Calculated properties

crystal	case	method	result
gaseous GeMe(SiH3)	name: methyl(silyl)germanium	ωB97X-D3(BJ)	Ge-C distance 1.992 Å; Ge-Si distance 2.434 Å; C-Ge-Si angle 92 degrees
gaseous GeMeBr2	name: dibromo(methyl)germanium	ωB97X-D3(BJ)	Ge-C distance 1.957 Å; Ge-Br distance (center to ligand) 2.306 Å; Br-Ge-Br angle 108 degrees; Br-Ge-C angle 108 degrees
gaseous GeMe	name: methylgermanium	ωB97X-D3(BJ)	Ge-C distance 1.985 Å
gaseous GeMe2(NH2)2	-	PBE0-D3(BJ)	Ge-C distance (centre to ligand) 1.936 Å; Ge-N distance (centre to ligand) 1.848 Å; intrinsic atomic orbital charge on the central Ge 1.22 e; Bader charge on the central Ge 1.91 e